Calculated properties

crystal  space group  case  method  remark  result
NiAl₂(001) surface  Immm  slab thickness = 12.0 Å  DFT (r2SCAN)  -  near-Fermi-level density of states (DOS, window half-width ≈ 0.2 eV) 0.459 states/eV per atom
CaPbB₄C₄  I422  neutral calcium-on-lead antisite defect (CaPb), supercell of 40 atoms  AM05  -  calculated maximum gap around the Fermi energy 0.419 eV; calculated HOMO-LUMO gap 0.419 eV
ordered PtGe₀.₅Si₀.₅  P2₁/m  -  optB88-vdW  doubtful: it includes the strain energy of another functional's geometry  E_f -0.5 eV atom⁻¹
NiAl7  P-1  neutral Al vacancy (next to 11 Al and 1 Ni), 32-atom cell, Al-rich  DFT-PBE  doubtful: it includes the strain energy of another functional's geometry  energy of formation 0.5 eV
BiSbTe3  R3m  sheet, 3 layers  PBE+D3(BJ)  -  energy of cleavage 0.5 J m-2
YCN  C2/m  (010) surface, 3.7 Å film  SevenNet-l3i5 (machine-learned potential)  -  surface energy 0.7 J m-2
WMo  Cmmm  -  rVV10  doubtful: it includes the strain energy of another functional's geometry  E_f 0.0 eV atom⁻¹
Ti₃Ta₃Al₂C₄  P3̄m1  neutral carbon vacancy (VC) (site 1 of 2), supercell of 48 atoms  DFT-PBE  -  near-Fermi-level density of states (DOS, window half-width ≈ 0.4 eV) 0.374 states/eV per atom
hexagonal titanium diboride  -  neutral oxygen interstitial (Oᵢ), 24-atom cell, Ti-rich growth conditions  TPSS  doubtful: it includes the strain energy of another functional's geometry  energy of formation 2.7 eV
SiGeN₂O  P2₁  -  DFT-PBE  -  arithmetic mean of the Voigt and Reuss shear moduli 74.67 GPa; isotropic Young's modulus in the Voigt–Reuss–Hill (VRH) scheme 178.7 GPa; E_mix (ref. Si₂N₂O and Ge₂N₂O, both Cmc21) 3.450 meV atom⁻¹; νH 0.197; longitudinal acoustic velocity (polycrystalline average) 7.364 km s⁻¹; transverse sound velocity vt of the polycrystalline aggregate 4.525 km s⁻¹
InCu₃O₂  R3̄m  -  MACE-MPA-0 (machine-learned potential)  -  frequency of the lowest Γ-point optical mode (negative values denote imaginary frequencies) 37.69 1/cm
Bi₂Te₂Se  P2/m  tellurium-site iodine (ITe) (site 2 of 3), doped with 25% iodine  rev-vdW-DF2  -  calculated HOMO-LUMO gap 0.000 eV